Calculations on neutral O in an interstitial position (O_i) in Ga6NP5 (C222) (24 atoms per supercell, pure elements as reference) with revTPSS (remark: doubtful: it includes the strain energy of another functional's geometry) yield an energy of formation of -1.24 eV.
With PET-MAD-S 1.6 (machine-learned potential), we obtain for a neutral Po vacancy defect (VPo) (5-fold site) in CaLu2Po4 (P2/m) (28 atoms per supercell, pure elements as reference) an energy of formation of 4.13 eV.